DFT results

Compound, Functional, Result
I41/amd CaCrO4(110)/P-4m2 Si3Ge(210) [diamond structure (310)] heterojunction, r2SCAN+rVV10 with HSE06 band edges, valence band discontinuity ΔE_v (positive if higher in CaCrO4) -3.13 eV; conduction band discontinuity ΔE_c (positive if higher in CaCrO4) -0.394 eV
"Pm-3m CsCl(110) on Cmc21 BaMgF4(010), fit 2", r2SCAN+rVV10 with HSE06 band edges, valence band discontinuity ΔE_v (positive if higher in CsCl) 2.73 eV; conduction band discontinuity ΔE_c (positive if higher in CsCl) -0.144 eV